BaO$_3$Ru (space group P321) | r²SCAN | bulk modulus 82 GPa
Zn$_2$(C$_2$H$_8$N$_2$)(HPO$_3$)$_2$ (space group P2$_1$/c) | r²SCAN | bulk modulus 36 GPa
AlAsHf$_2$Nb$_3$Si$_2$ (space group Pnma) | r²SCAN | bulk modulus 171 GPa
GaGeHf (space group Cmcm) | GGA-PBEsol | bulk modulus 118 GPa
Mo$_2$O$_7$Sr (space group R$\bar{3}$m) | r²SCAN | bulk modulus 35 GPa
BeGa$_2$Te$_4$ (space group I$\bar{4}$) | r2SCAN+rVV10 | bulk modulus 41 GPa
Ag$_{10}$Al$_5$F$_{28}$Ga (space group P$\bar{1}$) | r2SCAN+rVV10 | bulk modulus 68 GPa
A15 GeTa$_3$ | GGA-PBEsol | bulk modulus 205 GPa
HoOs$_3$ReSc (space group R3m) | r²SCAN | bulk modulus 233 GPa
Cu$_5$MnSe$_4$ (space group Imma) | r²SCAN | bulk modulus 73 GPa
B$_4$OsW (space group Pmmn) | r²SCAN | bulk modulus 336 GPa
Be$_3$Se$_2$Te (space group Cmc2$_1$) | r2SCAN+rVV10 | bulk modulus 73 GPa
orthorhombic FeLuO$_3$ (space group Pnma) | r2SCAN+U | bulk modulus 199 GPa
GeRa$_4$Te$_2$ (space group I$\bar{4}$2d) | r2SCAN+rVV10 | bulk modulus 26 GPa
FeSi$_2$Tb (space group P2$_1$/m) | r²SCAN | bulk modulus 104 GPa
Cu11Au7Si2 (space group C2) | r²SCAN | bulk modulus 152 GPa